DFT results

- ditantalum pentoxide (Ta2O5) (space group Pmmn), -1.5% axial strain in the [001] direction: PBE hole eff. mass (directional harmonic avg.) 1.971 m_e
- N4PbSi2 (space group P2_1/m): GFN1-xTB (tight binding) hole eff. mass (directional harmonic avg.) 1.350 m_e, G_H 44.14 GPa, VRH Young's modulus 116.0 GPa, ν_H 0.314, v_L (polycrystal) 5.433 km/s
- AlB2N2P (space group Amm2): mBJ (remark: doubtful) hole eff. mass (directional harmonic avg.) 0.728 m_e
- Ge2ZrTiO6 (space group Fm-3m): LDA (remark: doubtful) hole eff. mass (directional harmonic avg.) 1.535 m_e
- Hf2ZrTiO8 (space group C222), +3.6% biaxial strain in the (001) plane, other dimensions held: PBE (remark: doubtful) hole eff. mass (directional harmonic avg.) 2.330 m_e
- titanium orthosilicate (TiSiO4) (space group C2): RPBE (remark: doubtful) hole eff. mass (directional harmonic avg.) 1.711 m_e
- ScGa2AlO6 (space group R3), -2.25% biaxial strain in the (0001) plane, other dimensions held: PBEsol hole eff. mass (directional harmonic avg.) 2.038 m_e, energy relative to the unstrained structure 18.77 meV/atom, average in-plane normal stress (+ tensile, − compressive) -13.73 GPa
- Mg2CdCaSe4 (space group Cm), +3% biaxial strain in the (001) plane, other dimensions held: r²SCAN hole eff. mass (directional harmonic avg.) 0.863 m_e, energy relative to the unstrained structure 14.58 meV/atom, average in-plane normal stress (+ tensile, − compressive) 2.627 GPa
- LaBiAl2O6 (space group R32): PBEsol hole eff. mass (directional harmonic avg.) 1.742 m_e
- MgB2H8 (space group P42nm), -0.5% biaxial strain in the (100) plane: LDA hole eff. mass (directional harmonic avg.) 1.903 m_e
- GeO8SiSn2 (space group P2/m), +2.25% biaxial strain parallel to (001), zero out-of-plane strain: r²SCAN+D3(BJ) hole eff. mass (directional harmonic avg.) 1.597 m_e
- As5Ga8P3 (space group P2), -2.25% [100] uniaxial strain, lateral dimensions fixed: r²SCAN hole eff. mass (directional harmonic avg.) 0.180 m_e, energy relative to the unstrained structure 5.758 meV/atom, tension-positive uniaxial stress -3.674 GPa